MgPtZn (space group Imma); r2SCAN meta-GGA; number of 5d electrons per platinum atom in filled states: 9.4; normalized first moment of the occupied Pt 5d projected density of states about E<sub>F</sub>: -3.56 eV; number of 3d electrons per zinc atom in filled states: 10; normalized first moment of the occupied Zn 3d projected density of states about E<sub>F</sub>: -7.65 eV